Calculated properties

Task: estimate the WC result for rock-salt vanadium(II) oxide (space group Fm-3m) (remark: doubtful: the cell is unstable against strain in DFT).
Answer: elastic constant C11 514.0 GPa, elastic constant C12 153.7 GPa and elastic constant C44 -73.87 GPa

Q: What does EAM (force field) give for FePtPd2 (space group F-43m)?
A: The elastic constant C11 is 152.4 GPa, the elastic constant C12 is 182.4 GPa and the elastic constant C44 is 64.82 GPa.

Task: estimate the GGA-PBE result for Co (space group Im-3m) (remark: doubtful: the cell is unstable against strain in DFT).
Answer: elastic constant C11 193.7 GPa, elastic constant C12 212.0 GPa and elastic constant C44 139.6 GPa

Task: estimate the GGA-PBE result for beta-titanium (remark: doubtful: the cell is unstable against strain in DFT).
Answer: elastic constant C11 93.81 GPa, elastic constant C12 115.8 GPa and elastic constant C44 41.23 GPa

Q: What does MACE-MPA-0 (machine-learned potential) give for In2SSe2 (space group P-6m2)?
A: The elastic constant C11 is 83.42 GPa, the elastic constant C12 is 65.42 GPa, the elastic constant C13 is 25.37 GPa, the elastic constant C33 is 125.9 GPa and the elastic constant C44 is -249.4 GPa.

Task: estimate the PET-OMAD-S (machine-learned potential) result for zinc diselenide (ZnSe2) (space group Pa-3) (cell parameters taken from CdSe2) (remark: doubtful: a control may not isolate what it is meant to, or may not be quite as described).
Answer: elastic constant C11 21.86 GPa, elastic constant C12 27.91 GPa and elastic constant C44 27.30 GPa

Q: What does MACE-MPA-0 (machine-learned potential) give for Mg2SbCl (space group R3m) (remark: doubtful: the cell is unstable against strain in DFT)?
A: The elastic constant C11 is 53.15 GPa, the elastic constant C12 is 45.15 GPa, the elastic constant C13 is 14.88 GPa, the elastic constant C33 is 35.34 GPa and the elastic constant C44 is 11.54 GPa.

Task: estimate the PET-MAD-S 1.6 (machine-learned potential) result for HfSnS4 (space group P-4m2).
Answer: elastic constant C11 66.00 GPa, elastic constant C12 151.9 GPa, elastic constant C13 44.13 GPa, elastic constant C33 68.24 GPa and elastic constant C44 -53.88 GPa

Task: estimate the MACE-MPA-0 (machine-learned potential) result for calcium titanium oxide (CaTiO3) (space group R3m) (remark: doubtful: the cell is unstable against strain in DFT).
Answer: elastic constant C11 260.4 GPa, elastic constant C12 105.6 GPa, elastic constant C13 69.36 GPa, elastic constant C33 191.0 GPa and elastic constant C44 -600.3 GPa

Q: What does PET-OMAD-S (machine-learned potential) give for copper indium ditelluride (CuInTe2) (space group P3m1)?
A: The elastic constant C11 is 66.16 GPa, the elastic constant C12 is 43.12 GPa, the elastic constant C13 is 28.44 GPa, the elastic constant C33 is 85.32 GPa and the elastic constant C44 is -15.10 GPa.

Q: What does PET-MAD-S 1.6 (machine-learned potential) give for CdHgAsF (space group R3m)?
A: The elastic constant C11 is 49.48 GPa, the elastic constant C12 is 63.65 GPa, the elastic constant C13 is 17.33 GPa, the elastic constant C33 is 38.27 GPa and the elastic constant C44 is 11.43 GPa.

Q: What does LDA give for LaAl6 (space group Pm-3m) (remark: doubtful: the cell is unstable against strain in DFT)?
A: The elastic constant C11 is 97.37 GPa, the elastic constant C12 is 13.55 GPa and the elastic constant C44 is -22.77 GPa.

Q: What does r²SCAN give for TaGe (space group F-43m) (remark: doubtful: the cell is unstable against strain in DFT)?
A: The elastic constant C11 is 111.8 GPa, the elastic constant C12 is 90.65 GPa and the elastic constant C44 is -6.61 GPa.

Task: estimate the GGA-PBEsol result for lithia (Li2O) (space group Pn-3m) (remark: doubtful: the cell is unstable against strain in DFT).
Answer: elastic constant C11 47.55 GPa, elastic constant C12 56.25 GPa and elastic constant C44 31.78 GPa

Task: estimate the EAM (force field) result for TaWNi6 (space group P-6m2).
Answer: elastic constant C11 198.3 GPa, elastic constant C12 337.4 GPa, elastic constant C13 117.3 GPa, elastic constant C33 341.4 GPa and elastic constant C44 40.00 GPa

Q: What does MACE-MPA-0 (machine-learned potential) give for YScO3 (space group P3m1) (remark: doubtful: the cell is unstable against strain in DFT)?
A: The elastic constant C11 is 230.0 GPa, the elastic constant C12 is 131.8 GPa, the elastic constant C13 is 93.52 GPa, the elastic constant C33 is 160.8 GPa and the elastic constant C44 is 76.29 GPa.

Task: estimate the AM05 result for sodium bromide (NaBr) (space group Pm-3m).
Answer: elastic constant C11 62.58 GPa, elastic constant C12 0.40 GPa and elastic constant C44 -2.25 GPa

Q: What does PET-OMAD-S (machine-learned potential) give for In2GaNAs2 (space group P3m1) (remark: doubtful: the cell is unstable against strain in DFT)?
A: The elastic constant C11 is 38.17 GPa, the elastic constant C12 is 94.97 GPa, the elastic constant C13 is 46.94 GPa, the elastic constant C33 is 144.5 GPa and the elastic constant C44 is 24.26 GPa.

Q: What does MACE-MPA-0 (machine-learned potential) give for fcc niobium metal (remark: doubtful: the cell is unstable against strain in DFT)?
A: The elastic constant C11 is 73.89 GPa, the elastic constant C12 is 251.0 GPa and the elastic constant C44 is -61.98 GPa.

Task: estimate the PET-OMAD-S (machine-learned potential) result for CaAg4Cd2Sn (space group R-3m).
Answer: elastic constant C11 103.4 GPa, elastic constant C12 57.82 GPa, elastic constant C13 51.47 GPa, elastic constant C33 71.51 GPa and elastic constant C44 1.61 GPa

Q: What does PET-MAD-S 1.6 (machine-learned potential) give for SbGaPAs (space group R3m)?
A: The elastic constant C11 is 103.6 GPa, the elastic constant C12 is 27.66 GPa, the elastic constant C13 is 5.41 GPa, the elastic constant C33 is 31.38 GPa and the elastic constant C44 is -2.40 GPa.

Q: What does PET-OMat-S (machine-learned potential) give for Na6CTe (space group R-3m)?
A: The elastic constant C11 is 26.67 GPa, the elastic constant C12 is 13.00 GPa, the elastic constant C13 is 4.36 GPa, the elastic constant C33 is 3.55 GPa and the elastic constant C44 is 3.66 GPa.

Task: estimate the PET-OMat-S (machine-learned potential) result for Zr3Ge3N8 (space group R3).
Answer: elastic constant C11 159.1 GPa, elastic constant C12 94.91 GPa, elastic constant C13 139.2 GPa, elastic constant C33 245.1 GPa and elastic constant C44 42.20 GPa

Q: What does r²SCAN give for BiGa2N3 (space group P3m1) (remark: doubtful: the cell is unstable against strain in DFT)?
A: The elastic constant C11 is 59.19 GPa, the elastic constant C12 is 287.8 GPa, the elastic constant C13 is 54.37 GPa, the elastic constant C33 is 182.0 GPa and the elastic constant C44 is -612.6 GPa.